First-principles data

compound & case & functional & remark & result \\
\hline
AlMe2Cl adsorbed on hydroxylated α-Al2O3(1-102), with 4.1 terminal OH and 4.1 bridging OH per nm² & adsorbed without dissociation, 0.82/nm² & HSE06-D3//r2SCAN+rVV10 & not checked against measurements; counts from the monomer, though the vapour can be largely dimers & adsorption energy (negative if bound) -2.53 eV \\
gaseous MgI(NH2) & name: amidoiodomagnesium & ωB97M-V//ωB97X-D3(BJ) & not checked against measurements & vertical ionization energy 9.07 eV; adiabatic ionization energy 8.83 eV; vertical electron affinity 0.14 eV; adiabatic electron affinity 0.66 eV; anion vertical detachment energy 1.36 eV \\
amorphous Ga2O3 & O atom (bonded to 2 Ga; 3.07 Å from the defect) at an O vacancy holding one H (charge +1; as H on metal; the missing O was bonded to 4 Ga; nearest metals Ga at 1.8 Å, Ga at 2.1 Å, Ga at 2.2 Å, Ga at 2.3 Å and Ga at 3.4 Å) & r2SCAN & such values missed their lab check; a learned potential made the glass & quadrupole coupling C_Q of ¹⁷O 4.76 MHz; field-gradient asymmetry η 0.89 \\
the gas-phase dissociation Hf(NHMe)(OMe)3⁻ → Hf(OMe)3 + NHMe⁻ & - & ωB97M-V//ωB97X-D3(BJ) & not checked against measurements; the ion is at best metastable & dissociation energy at 0 K 3.14 eV \\
gaseous SnFI3 & name: fluorotriiodotin & ωB97M-V//ωB97X-D3(BJ) & - & I 5p share of the extra electron's orbital in the relaxed anion 58 %; Sn 5s share of the extra electron's orbital in the relaxed anion 30 %; Sn 5p share of the extra electron's orbital in the relaxed anion 6 %; root-mean-square radius of the extra electron's orbital in the relaxed anion 2.9 Å \\
surface reaction CH$_{3}$CCCCH$_{2}$(ads) + O(ads) → CH$_{3}$CCCCH(ads) + OH(ads) on Mo(110) & - & rev-vdW-DF2 & - & C-H distance in the transition state (breaking bond) 1.52 Å; H-O distance in the transition state (forming bond) 1.26 Å; magnitude of the transition state's imaginary frequency (rigid slab) 1518 cm-1; net Bader charge on the adsorbate in the transition state -2.75 e; zero-point correction to the forward barrier -0.17 eV \\
gas-phase dissociative ionization e⁻ + TiF4(OMe2) → TiF4⁺ + Me2O + 2 e⁻ & - & B2GP-PLYP-D3(BJ)//ωB97X-D3(BJ) & not checked against measurements & thermochemical threshold energy at 0 K 15.08 eV \\
InGaZnO$_{4}$ in the amorphous phase & O atom (bonded to 1 In, 1 Ga and 1 Zn at 1.86 to 2.21 Å), defect-free, melt-quenched sample 4 & r2SCAN & such values missed their lab check; a learned potential made the glass & quadrupole coupling C_Q of ¹⁷O -3.00 MHz; field-gradient asymmetry η 0.57 \\